Calculated properties

TlCu3O2 in P-3m1, No. 164 / DFT-r2SCAN / formation energy: -0.51 eV per atom
Rb2Be2Si2O7 in Pnn2, No. 34 / DFT-r2SCAN / net magnetic moment: 0.00 μB per atom
InAlS2 in I4/mcm, No. 140 / DFT-r2SCAN / mass that the first step gives off as S: 7.8 %
Lu2ZnHfO6 in P21, No. 4 / r²SCANh / net magnetic moment: 0.00 μB per atom